cubic perovskite lithium barium hydride, neutral Li vacancy (V_Li), 40-atom supercell; LDA (VWN); calculated widest DOS gap near the Fermi level EF 2.017 eV; calculated energy gap between occupied and unoccupied states 0.000 eV